{"formula": "Ag4AlGaB2S8", "sg": "C2", "xc": "mBJ", "effective mass of electrons [m₀]": 0.31}
{"formula": "ordered VS1.5Se0.5", "sg": "P3m1, trigonal", "case": "using the Cr2S3Se cell parameters", "xc": "LDA (VWN)", "net spin moment [μB per atom]": 0.00}